Calculated properties

Pb2SSe (No. 123)
functional: r²SCAN
lattice constant a: 4.301 Å
lattice constant c: 6.079 Å
density: 7.759 g/cm³
mean distance to the nearest neighbour: 3.039 Å
shortest distance from Se to its first shell of neighbours: 3.039 Å
longest distance from Se to its first shell of neighbours: 3.041 Å